HfRhCuSi$_2$ (I-4m2) | HSE06 | volume 14.5 Å^3/atom
Cu2ZnSnS3Se (P1) | r2SCAN (remark: without LO-TO splitting) | highest Γ-point phonon frequency 333 cm⁻¹
YInO$_2$S (P4mm) | LDA (remark: doubtful) | directional harmonic mean hole mass ⟨1/m$_h$*⟩⁻¹ 0.665 mₑ
stannite Cu2CdSiTe4 (I-42m) | PET-MAD-S 1.6 (machine-learned potential) (remark: without LO-TO splitting) | highest Γ-point phonon frequency 345 cm⁻¹
HfNi$_2$Si$_2$ (I4/mmm), +1% uniaxial strain parallel to [001] | r2SCAN | average transverse strain -0.388 %
Cr$_3$SnGe$_2$ (P6/mmm) | HSE12s | N(E) within ~0.2 eV of E$_F$ 0.419 states/eV per atom
KRbNaInF6 (F-43m) | PBEsol+D3 | volume 15.7 Å^3/atom
GeAsSe (Pnna), +1.5% biaxial strain parallel to (001) | rVV10 (remark: without LO-TO splitting) | highest Γ-point phonon frequency 288 cm⁻¹
W$_3$Fe$_5$ (P4/mmm), at p = 4.5 GPa | EAM (force field) (remark: without LO-TO splitting) | highest Γ-point phonon frequency 275 cm⁻¹
Sr$_2$CaSbBr$_2$Cl (P4/mmm) | HSE06 | calculated band gap E$_g$ 2.24 eV
SnSi4 (Imm2) | r2SCAN | calculated density 3.383 g/cm³ | mean nearest-neighbor separation 2.404 Å | unit-cell edge length a 3.996 Å | b 19.98 Å | c-axis lattice parameter 5.681 Å | average Sn-site bond length (4 nearest neighbors) 2.571 Å
Ca$_2$Pd$_3$Al (R-3m) | HSE06 | K$_0$ 86 GPa